At the r²SCAN level, CeOF2 (space group P212121, No. 19) shows a net magnetic moment of 0.0 μB/atom. According to PBEsol+DMFT at 600 K, TiHCl2 (space group C2/m, No. 12) (double counting: following, kelvin: 600) has a magnetic ions' share of the states at the poorer edge of that gap of 0.0 %. According to r²SCAN, LiZrRuH6 (lithium zirconium ruthenium hydride) (space group F-43m, No. 216) has a largest atomic moment of 0.22 μB, a magnetisation of 0.08 T, a size of the spin polarisation at Fermi level of 51 % and a lead of parallel spins over the best other order of 11 meV per magnetic atom. According to r²SCAN, AgCr2S4 (silver chromium sulfide) (space group R3m, No. 160) (remark: the magnetic order is undecided) has a largest atomic moment of 2.65 μB, a magnetisation of 0.46 T, a size of the spin polarisation at Fermi level of 94 % and a lead of parallel spins over the best other order of 2 meV per magnetic atom. According to GGA-PBE, Ni6As (space group P63/m) has a volume of 11 Å³/atom. At the r²SCAN level, MnOF (space group I41/a, No. 88) shows a volume of 11 Å³/atom. According to r²SCAN, Pd2InTe3 (palladium indium telluride) (space group R-3m, No. 166) has a formation energy of -0.4 eV/atom. According to HSE, NaRhF6 (sodium rhodium fluoride) (space group I-4m2, No. 119) has a formation energy of -1.8 eV/atom. At the r2SCAN+rVV10 level, orthorhombic molybdenum digermanide shows a net magnetic moment of 0.0 μB/atom. According to r2SCANh, RbCu3O2 (space group P-3m1) has a formation energy of -0.8 eV/atom. According to r²SCAN, Re4Os5Pd intermetallic (space group Amm2, No. 38) has a bulk modulus of 392 GPa. At the HSE level, La3AgSiS7 (space group P63, No. 173) shows a computed band gap of 2.8 eV.